| Crystal | Space group | Functional | Density [g/cm³] | Energy above competing phases [meV/atom] | Cohesive energy [eV/atom] | measured |
|---|---|---|---|---|---|---|
| Cs2TiF6 | P-3m1 | r²SCAN | 4.27 | -49 | 4.81 | density = 4.1 g/cm³ |